Simulation summary

Within r2SCANh, trigonal In$_{2}$Ti$_{3}$ZrN$_{2}$ (space group P3m1, trigonal) is found to have a calculated density of 6.81 g cm⁻³ and a formation energy with respect to competing phases of 20 meV/atom.
Cu2Ge3O8 (space group C2/m) was studied in DFT (r2SCAN), where its calculated density equals 5.87 g cm⁻³, its formation energy with respect to competing phases equals 81 meV/atom and its energy of cohesion equals 4.66 eV/atom.